Computed values

r²SCAN predicts that NaBeSb in P63/mmc has a modulus of elasticity in shear of 27 GPa and a Young's modulus (Y) of 65 GPa. GGA-PBE predicts that YCo2B2 in I4/mmm has a modulus of elasticity in shear of 107.7 GPa and a Young's modulus (Y) of 259 GPa. r²SCAN predicts that FePt2Cu in P4/mmm has a modulus of elasticity in shear of 88 GPa and a Young's modulus (Y) of 232 GPa. GGA-PBE predicts that Na2H2O in Pma2 has a modulus of elasticity in shear of 7.6 GPa and a Young's modulus (Y) of 20 GPa. r2SCAN+rVV10 predicts that Pb2CuCs3Ge2 in Pmmn has a modulus of elasticity in shear of 9 GPa and a Young's modulus (Y) of 22 GPa. GGA-PBE predicts that NiBeSi in F-43m has a modulus of elasticity in shear of 32 GPa and a Young's modulus (Y) of 90 GPa. GGA-PBE predicts that Tm2Ca3S5 in R-3m has a modulus of elasticity in shear of 48 GPa and a Young's modulus (Y) of 118 GPa. r²SCAN gives Au2CaSrSi2 in P-6m2 a modulus of elasticity in shear of 43 GPa and a Young's modulus (Y) of 107 GPa.